First-principles data

Within r2SCAN+rVV10, C5H5ClCuN3O2 in P21/c is found to have a field gradient Vzz (Cu) of -7.36 ×10²¹ V/m², a field gradient's asymmetry (Cu) of 0.83, a quadrupole coupling size (Cu) of 39.1 MHz, a highest NQR line (Cu) of 21.7 MHz, a field gradient Vzz (Cl) of 5.67 ×10²¹ V/m² and a field gradient's asymmetry (Cl) of 0.89.
Within r2SCAN+rVV10, NH4BeF3 in P21/c is found to have a hole mass (at 3° from a) of 6.1 m_e, a hole mass (along b) of 28 m_e and a hole mass (at 3° from the normal to the ab plane) of 43 m_e.
Ho2Ti2O7 in Fd-3m was studied in DFT-r2SCAN, where its distance to the next valence band equals 0.00 eV.
Within r2SCAN shifted to the HSE06 gap, Ca(BF4)2 in C2/m is found to have an onset of direct absorption at 1 per μm of 10.96 eV, a calculated onset above band gap of 0.64 eV, an onset of direct absorption at 10 per μm of 11.41 eV, a direct absorption at 589 nm of 0.00 per μm and an efficiency of an ideal solar cell 0.5 μm thick by direct absorption of 0.0 %.
SbO(PO4) in #15 was studied in r2SCAN shifted to the HSE06 gap, where its refractive index at 589 nm (nearly perpendicular to the bc plane) equals 1.72, its refractive index at 589 nm (along b) equals 1.73 and its refractive index at 589 nm (at 7° from c) equals 1.75.
Within r2SCAN+rVV10, NaEu(C2O4)(SO3)·3H2O in #2 is found to have a gap slope with pressure of 40.1 meV/GPa, a calculated gap slope with log volume of -1.47 eV, a calculated least direct gap slope with log volume of -1.58 eV, a log moment slope with log volume of 0.28 and a hydrostatic bulk modulus of 36.6 GPa.
HfAgIn in #59 was studied in DFT-r2SCAN, where its absorption of a small sphere in water (400 to 700 nm) equals 16 μm²/μm³ and its absorption of a small sphere in water (700 to 1350 nm) equals 7.0 μm²/μm³.
Within DFT-r2SCAN, NiIr3 in I4/mmm is found to have an interband ε2 (3 eV) of 19 and an interband ε2 (5 eV) of 6.7.
Within r2SCAN + SOC, Na2TeBr6 in #148 is found to have a valence spin splitting of 0.00 meV, a valence spin splitting coefficient α of 0.00 eV Å, a conduction spin splitting of 0.00 meV and a conduction spin splitting coefficient α of 0.00 eV Å.
Within r2SCAN+rVV10, KPbBiSe3 in #11 is found to have a formation energy of -0.83 eV/atom.
Sr2Pd3GaAl4 in #115 was studied in DFT-r2SCAN, where its width of hyperbolic range equals 0.00 eV and its mean interband ε2 from 800 to 2500 nm equals 38.
Within DFT-r2SCAN, NbFe4Ni in F-43m is found to have a mean Bader charge (Nb) of 1.13 e, a mean Bader charge (Fe) of -0.21 e and a mean Bader charge (Ni) of -0.27 e.
RbIrO4 in #15 was studied in DFT-HSE06, where its calculated least direct gap equals 1.90 eV, its calculated band gap with spin-orbit coupling equals 1.93 eV and its calculated least direct gap with spin-orbit coupling equals 1.95 eV.
PdZr6Cl15 in #229 was studied in r2SCAN+rVV10, where its volume equals 24.8 Å³/atom.
Within r2SCAN+rVV10, C14H11N3O2 in #2 is found to have a formation energy of -0.02 eV/atom.
Within DFT-r2SCAN, Hf2TiNi2Pd2As4 in Pm is found to have a volume of 16.5 Å³/atom.